{"formula": "Ac₂CoSnO₆", "sg": "No. 12", "case": "neutral actinium vacancy (V_Ac), cell size N_atoms = 30", "xc": "HSE06", "remark": "not the ground state", "calculated width of the largest electronic gap close to E_F [eV]": 2.468, "calculated electronic gap between occupied and empty levels [eV]": 2.468, "total magnetic moment per cell [Bohr magnetons]": 12, "largest local spin magnetic moment μ_spin [Bohr magnetons]": 3.157}
{"formula": "B20 PtAl", "sg": "P213", "case": "Co substituting for Al, 1 in 16", "xc": "BEEF-vdW", "remark": "doubtful: it includes the strain energy of another functional's geometry", "substitutional energy [eV]": 2.41}
{"formula": "In₂AlP₃", "sg": "No. 6", "xc": "LDA", "calculated width of the largest electronic gap close to E_F [eV]": 1.013, "calculated electronic gap between occupied and empty levels [eV]": 1.013}
{"formula": "GdPdIn", "sg": "P-62m", "xc": "BEEF-vdW", "magnetic moment per atom [Bohr magnetons per atom]": 2.37}
{"formula": "Ga2STe2", "sg": "Imm2", "case": "(100) surface, 12.3 Å film", "xc": "PBEsol", "surface energy [J m⁻²]": 0.38}
{"formula": "CaGeO₃ perovskite", "sg": "No. 62", "case": "tin on the calcium site (Sn_Ca), 1 in every 8 substituted", "xc": "HSE06", "substitutional energy [eV]": 5.85}
{"formula": "Ta₄Nb", "sg": "No. 87", "case": "neutral tantalum-on-niobium antisite (Ta_Nb), 25-atom cell, Nb-rich growth conditions", "xc": "HSE06", "remark": "doubtful: it includes the strain energy of another functional's geometry", "defect formation enthalpy ΔH_f [eV]": 0.04}
{"formula": "W₄Mn", "sg": "No. 87", "case": "(100) facet, 6.9 Å thick", "xc": "PBEsol+DMFT", "long-time d-shell moment in the paramagnet (maximum over sites) [Bohr magnetons]": 3.031, "instantaneous d-shell moment (maximum over sites) [Bohr magnetons]": 3.347}
{"formula": "NbW", "sg": "No. 129", "case": "neutral tungsten vacancy (V_W), cell size N_atoms = 32", "xc": "r2SCAN", "near-Fermi-level density of states (DOS, window half-width ≈ 0.4 eV) [states/eV per atom]": 0.714}
{"formula": "SrPdTe", "sg": "Fdd2", "xc": "PBE0", "calculated band gap [eV]": 1.28}
{"formula": "PtPd₂Ag₆", "sg": "No. 12", "case": "(100) facet, 4.2 Å thick", "xc": "r2SCAN", "surface energy [J m⁻²]": 1.33}
{"formula": "Cs₂PbCrCl₆", "sg": "No. 87", "case": "bismuth on the lead site (Bi_Pb), 1 in every 4 substituted", "xc": "MS-PBEl", "remark": "doubtful: it includes the strain energy of another functional's geometry", "substitutional energy [eV]": 1.36}
{"formula": "α-CdP₂", "case": "nickel on the phosphorus site (Ni_P) (site 2 of 2), 1 in every 16 substituted", "xc": "PBEsol", "calculated electronic gap between occupied and empty levels [eV]": 0.000}
{"formula": "Y₆Sc₆ON₁₁", "sg": "No. 2", "case": "dopants close together", "xc": "mBEEF", "calculated width of the largest electronic gap close to E_F [eV]": 0.709, "calculated electronic gap between occupied and empty levels [eV]": 0.000}
{"formula": "U3Si", "sg": "I4/mcm", "xc": "HSE06", "near-Fermi-level density of states (DOS, window half-width ≈ 0.4 eV) [states/eV per atom]": 1.119}
{"formula": "Zr₂Zn₃", "sg": "No. 127", "case": "(100) facet, 6.5 Å thick", "xc": "r2SCAN+D3(BJ)-ATM", "work function φ [eV]": 3.25}
{"formula": "AuCu₆Sn₅", "sg": "No. 187", "xc": "PBEsol", "near-Fermi-level density of states (DOS, window half-width ≈ 0.4 eV) [states/eV per atom]": 0.376}
{"formula": "Ta3Cu2AuZn6", "sg": "Cmmm", "xc": "r2SCAN", "mean interatomic distance between gold and its 12 nearest neighbouring atoms [Å]": 2.711}
{"formula": "MgZn₂S₂Se", "sg": "No. 44", "xc": "PBEsol", "softest optical mode frequency at q = 0 (negative if unstable) [cm⁻¹]": 70.32}
{"formula": "Mn₂Ni₄Au₂N", "sg": "No. 139", "xc": "OFR2", "remark": "not the ground state; doubtful: it includes the strain energy of another functional's geometry", "heat of formation [eV/atom]": -0.14}
{"formula": "IrNi₅", "sg": "No. 189", "case": "neutral iridium vacancy (V_Ir), cell size N_atoms = 36", "xc": "BEEF-vdW", "near-Fermi-level density of states (DOS, window half-width ≈ 0.4 eV) [states/eV per atom]": 1.501, "spin polarization ratio near the Fermi energy [%]": -52.16, "total magnetic moment per cell [Bohr magnetons]": 24.08, "largest local spin magnetic moment μ_spin [Bohr magnetons]": 0.817}
{"formula": "MnCoGe", "sg": "No. 194", "case": "(10-10) facet, 10.4 Å thick", "xc": "PBEsol", "surface energy [J m⁻²]": 2.17}
{"formula": "NaAcTe₂", "sg": "No. 166", "case": "(11-20) facet, 7.1 Å thick", "xc": "HSE06", "surface energy [J m⁻²]": 0.62}
{"formula": "CoPt2Cu", "sg": "P4/mmm", "xc": "EAM (force field)", "softest optical mode frequency at q = 0 (negative if unstable) [cm⁻¹]": 79.32}
{"formula": "Zr", "sg": "No. 225", "case": "substitutional tungsten dopant (W_Zr), 1 in every 27 substituted", "xc": "r2SCAN+SOC", "substitutional energy [eV]": 1.31}
{"formula": "BaAg₃Sb₂", "sg": "No. 12", "case": "(110) facet, 13.2 Å thick", "xc": "LDA", "work function φ [eV]": 3.42}
{"formula": "Ba₂BiI", "sg": "No. 166", "xc": "PBEsol", "compression modulus [GPa]": 21}
{"formula": "HfNb₂Se₆", "case": "tantalum on the niobium site (Ta_Nb) in a sheet, 1 in every 6 substituted", "xc": "HSE06", "remark": "doubtful: it includes the strain energy of another functional's geometry", "substitutional energy [eV]": -0.73}
{"formula": "MgCuAs", "sg": "No. 156", "case": "(11-20) facet, 4.1 Å thick", "xc": "r2SCAN", "⟨d_NN⟩ [Å]": 2.436, "film thickness (nucleus to nucleus) [Å]": 2.458, "shortest interatomic distance [Å]": 2.326}
{"formula": "ω-Ti", "case": "substitutional bismuth dopant (Bi_Ti) (11-fold site), 1 in every 36 substituted", "xc": "r2SCAN+rVV10", "substitutional energy [eV]": 0.17}
{"formula": "MgRh2Si", "sg": "P4/mmm", "case": "neutral Rh-on-Mg antisite, 32-atom cell, from the pure elements", "xc": "PET-OMat-S (machine-learned potential)", "defect formation enthalpy ΔH_f [eV]": 0.96}
{"formula": "IrCo", "sg": "No. 141", "case": "(001) facet, 9.3 Å thick", "xc": "PBEsol", "remark": "doubtful", "⟨d_NN⟩ [Å]": 2.521, "film thickness (nucleus to nucleus) [Å]": 7.283, "shortest interatomic distance [Å]": 2.500}